Calculated properties

Formula, Space group, Case, Functional, Result
CV2, "P-3m1, trigonal", -, vdW-DF-cx, density of states within about 0.4 eV of the Fermi energy 0.617 states/eV per atom
NbMoS2Se2, -, "Te_S center (next to 1 Mo and 2 Nb) in a sheet, 1-in-12 replacement", DFT (PBEsol), energy of substitution 1.2 eV